When a F_Te center in Te-I is calculated with r2SCAN+rVV10 with HSE06 band edges, the number of unpaired electrons in the +1 charge state is 0.00, the number of unpaired electrons in the 0 charge state is 1 and the number of unpaired electrons in the -1 charge state is 0.00.
We ran r2SCAN with HSE06 band edges on an As_i center in alpha-Al2O3 in R-3c, rhombohedral and found that its number of unpaired electrons in the +5 charge state is 0.00, its number of unpaired electrons in the +3 charge state is 0.00, its number of unpaired electrons in the +1 charge state is 0.00, its number of unpaired electrons in the -1 charge state is 0.00, its number of unpaired electrons in the -2 charge state is 1 and its number of unpaired electrons in the -3 charge state is 0.00.
We ran r2SCAN+rVV10 with HSE06 band edges on Eu on Li's site in Li3TlTiS4 in P-43m and found that its number of unpaired electrons in the +2 charge state is 6, its number of unpaired electrons in the +1 charge state is 7, its number of unpaired electrons in the 0 charge state is 8 and its number of unpaired electrons in the -1 charge state is 7.
When a S_F center in podlesnoite (BaCa2C2O6F2) is calculated with r2SCAN with HSE06 band edges, the number of unpaired electrons in the +3 charge state is 0.00, the number of unpaired electrons in the +2 charge state is 1, the number of unpaired electrons in the +1 charge state is 0.00, the number of unpaired electrons in the 0 charge state is 1 and the number of unpaired electrons in the -1 charge state is 0.00.